Calculated properties

With r²SCAN, we obtain for the (Kᵢ–B_Si) defect complex in low quartz (silica) (defect charge 0, C1 point symmetry) (remark: the structure may be metastable in r2SCAN) a mean separation of the defect's boron atom from 2 neighbouring oxygen atoms of 1.432 Å and a total spin magnetic moment of 0 Bohr magnetons.
With r²SCAN+rVV10//rev-vdW-DF2, we obtain for the dissociation of SiH₄* into SiH₃* and H* on the Si-terminated CoSi₂(111) surface precovered with 16.1 Si atoms/nm² (supercell area of 1.12 nm²) (remark: the same calculation in rev-vdW-DF2 missed its lab check on clean surfaces' barriers; the clean surface's value is doubtful; it binds differently on the clean surface) a transition-state destabilization relative to the clean surface, both energies referenced to the gas (positive = less stable) of 0.90 eV.
Calculations on the (v_In–W_In) defect complex in InGaZnO₄ (IGZO) in #10 (Ga and Zn ordered in rows, charge +2, spin 1, on the In site with 6 O at a mean 2.19 Å and the In site with 6 O at a mean 2.19 Å, about C2 symmetry, nucleus: Zn with 5 O at 1.95 to 2.18 Å, 2.04 Å from the atom with the most spin, mean of 2 alike) with DD-PBE0 on HSE06 geometries (remark: the isotropic part lacks core polarization) yield an isotropic part of the zinc-67 hyperfine coupling of -10.0 MHz and an axial hyperfine parameter b(⁶⁷Zn) (where A∥ = a + 2b) of 1.28 MHz.
With ωB97M-V/SMD//B3LYP-D4, we obtain for the second Si–N cleavage intermediate of Si(NH₂)₂F-NH₂ (SiN_x cluster model) in water with HF₂⁻ as the attacking species (3 further explicit waters, etchant at 1 mol/L, associative path; at this point: adduct) a Wiberg bond order (WBO) of the silicon–nitrogen bond to the leaving group of 0.50, an intrinsic atomic orbital (IAO) charge on the Si center of 1.86 e and an IAO-derived partial atomic charge on the N being displaced of -0.79 e.
Calculations on the reaction CH3I* → CH3* + I* on Mo(111) with harmonic transition-state theory on r²SCAN+rVV10//rev-vdW-DF2 (remark: the same calculation in rev-vdW-DF2 missed its lab check on barriers) yield a log10 k_fwd (s⁻¹) at 200 °C of 11.8, a log10 k_fwd (s⁻¹) at 300 °C of 11.9, a log10 k_fwd (s⁻¹) at 400 °C of 11.9, a log10 of the reverse rate coefficient in s⁻¹ per surface site at 300 °C, for unit coverages of the reacting species of -8.8 and a log10 of the reaction probability per gas-surface collision at 300 °C of 0.0.
With HSE06 on r²SCAN+rVV10 geometries, we obtain for Ce-doped m-Hf₀.₂₅Zr₀.₇₅O₂ (P21/c), 6.25 cat% Ce (zero pressure, one Zr₂₃Hf₇Ce₂O₆₄ SQS) (remark: not checked against measurements) a ΔE_HOMO relative to the polar Pca2_1 phase, aligned at the anions of -0.01 eV and a lowest unoccupied level relative to that of the polar Pca21 phase, aligned at the anions of 0.07 eV.
Calculations on an isolated system of one neutral yttrium atom and one neutral zirconium atom (lowest potential curve found, separated-atom asymptote set to zero) with scalar-relativistic CCSD(T) (remark: not checked against measurements) yield a pair potential V(r) at r = 1 Å of 203.7 eV, a pair potential V(r) at r = 1.1 Å of 132.9 eV, a pair potential V(r) at r = 1.2 Å of 86.57 eV, a pair potential V(r) at r = 1.3 Å of 56.68 eV, a pair potential V(r) at r = 1.4 Å of 36.84 eV and a pair potential V(r) at r = 1.5 Å of 23.61 eV.
Calculations on La- and Nb-codoped o-HfO₂ (Pca2₁), La at 6.25% and Nb at 6.25% of the cation sublattice (stress-free, single Hf₂₈La₂Nb₂O₆₄ special quasirandom structure, collective polarization reversal through the nonpolar tetragonal intermediate) with PBEsol (remark: the same calculation in r2SCAN+rVV10 missed its lab check; the tetragonal structure is distorted; real films switch at far lower fields) yield a theoretical intrinsic coercivity from the steepest slope of the polarization-reversal path, forward of 15.7 MV/cm and a backward-switching intrinsic Ec, from the steepest gradient of the energy–polarization path of 16.5 MV/cm.
With HSE06//r²SCAN+rVV10, we obtain for a free monolayer of MoS2 (remark: a thin slab's edges, which may be those of its other face) a valence band edge position vs. vacuum of -6.38 eV and an E_CBM − E_vac of -4.23 eV.
With r²SCAN, we obtain for Cu in solid solution in TiC (titanium carbide) in #225 (chemical potentials bounded by the elemental phases or spontaneous vacancy formation, competing compounds not considered) (remark: not checked against measurements) a Ti-rich equilibrium activation enthalpy of interstitial diffusion, with its most stable site as the zero of energy of 4.81 eV and a C-rich equilibrium activation enthalpy of interstitial diffusion, with its most stable site as the zero of energy of 4.01 eV.
With r²SCAN+rVV10, we obtain for Mg/Ti co-substituted wurtzite AlN with cation-site fractions of 16.7% Mg and 16.7% Ti ((0001)-oriented film at -2% biaxial strain, single Al₃₂Mg₈Ti₈N₄₈ special quasirandom structure, monodomain) (remark: not checked against measurements) an elastic modulus C11 of 358 GPa, an elastic modulus C12 of 160 GPa, an elastic modulus C13 of 124 GPa, an elastic modulus C33 of 319 GPa and an elastic modulus C44 of 91 GPa.
With RPBE//rev-vdW-DF2, we obtain for the reaction Rh(acac)3* + H* → Rh(acac)2* + Hacac* on Si-terminated MnP-type RhSi(011) (axes b < a < c) (Hacac: acetylacetone (enol), acac: acetylacetonate) (remark: the path may rise further; only an estimate, as no saddle converged) an activation barrier from reactants adsorbed at infinite separation of 1.00 eV.
Calculations on HCO adsorbed on Al/Ir-terminated IrAl(110) with RPBE//rev-vdW-DF2 (remark: the same calculation in rev-vdW-DF2 missed its lab check) yield a ΔE_form with CH₄, H₂O and H₂ gases as the energy reference of 1.61 eV.
With HSE06, we obtain for Ga on Al's site in alpha-Al2O3 in R-3c (charge -1, spin 1/2, about C3 symmetry, nucleus: Al with 6 O at 1.85 to 1.99 Å, 3.37 Å from the atom with the most spin, mean of 3 alike) (remark: this charge is never the stable one) an aluminum-27 nuclear quadrupole coupling eQV_zz/h of -5.34 MHz, an electric field gradient asymmetry parameter of 0.29, a Voronoi spin population of the atom of 0.002 electrons and an atomic s spin population ρs (PAW sphere) of 0.001 electrons.
With ωB97X-D3(BJ), we obtain for gaseous SbO (name: antimony monoxide) a d(Sb–O) of 1.798 Å.
Calculations on an O atom (bonded to 2 In, 1 Ga and 1 Zn; 2.80 Å from the defect) at an O vacancy holding one H (charge +1; as H on metal; the missing O was bonded to 2 In and 2 Ga; nearest metals Ga at 1.8 Å, Ga at 2.0 Å, In at 2.3 Å, In at 2.4 Å and Ga at 3.4 Å) in amorphous In-Ga-Zn oxide (In:Ga:Zn = 4:1:1) with HSE06 on r²SCAN geometries (remark: such values missed their lab check; a learned potential made the glass) yield a C_Q(¹⁷O) of -1.89 MHz.
With harmonic transition-state theory on r²SCAN+rVV10//rev-vdW-DF2, we obtain for the reaction CH2CH* → C2H2* + H* on Ir(111) (remark: the same calculation in rev-vdW-DF2 missed its lab check on barriers) a log10 k_fwd (s⁻¹) at 200 °C of 11.8, a log10 k_fwd (s⁻¹) at 300 °C of 12.0, a log10 k_fwd (s⁻¹) at 400 °C of 12.2 and a log10 of the reverse rate coefficient in s⁻¹ per surface site at 300 °C, for unit coverages of the reacting species of 6.7.
Calculations on the gas-phase dissociation Zn(NEtMe)2⁻ → Zn(NEtMe) + NEtMe⁻ with ωB97M-V//ωB97X-D3(BJ) (remark: not checked against measurements; the ion is at best metastable) yield a dissociation energy D_0 of 2.35 eV.
With r²SCAN ΔSCF on r²SCAN+rVV10 geometries, we obtain for a Cl atom (bonded to Ru of the surface; one of 3 alike) of reacted InCl3 (split into In (on Ru) and 3 × Cl (on Ru)) on Ru(0001)-(2×2) with 0.25 ML of O in hcp sites (θ = 0.99 nm⁻²) (remark: its lab check passed, but had no case like this; other products may be lower) a Cl 2p3/2 core-level binding energy (CLBE, Fermi-level reference, aligned to one measured peak) of 197.25 eV.
With LDA, we obtain for ilmenite-structured BiScO₃ (unstressed) (remark: not checked against measurements; the ilmenite-type cell's phonons weren't tested) a ΔE vs. perovskite of 298.2 meV per formula unit.
With r²SCAN+rVV10 on rescaled r²SCAN geometries, we obtain for H at a vacancy trap on the Al sublattice of NbAl₃ (niobium trialuminide) in #139 (minimum-energy Al position, H coordination: 2 Nb + 2 Al) (remark: not checked against measurements; it has a very soft mode at the vacancy, so its vibrations are rough) a trapping energy of interstitial hydrogen at the vacancy (positive if trapping is favourable, including r2SCAN zero-point energy) of 0.92 eV.
Calculations on HfCl₄ on bare C-type (bixbyite) Y₂O₃(111) (molecularly adsorbed at 0.52 per nm²) with RPA@PBEsol//r²SCAN+rVV10 (remark: not checked against measurements; at best metastable, as a reacted form is lower in r2SCAN+rVV10) yield an adsorption energy (negative if bound) of -3.61 eV.
Calculations on the gas-phase dissociation V(NMe2) → V + NMe2 with B2GP-PLYP-D3(BJ)//ωB97X-D3(BJ) (remark: not checked against measurements; a ground state's spin is unsure) yield an energy required to break the bond at T = 0 K of 2.81 eV.
Calculations on the reaction Ta(N(CH3)2)4(NH2)* → Ta(HN(CH3)2)(N(CH3)2)3(NH)* on N-terminated ε-TaN(10-11) with optB88-vdW//rev-vdW-DF2 (remark: this method puts whole depositions too far uphill) yield a reaction energy with each species adsorbed separately of -0.48 eV.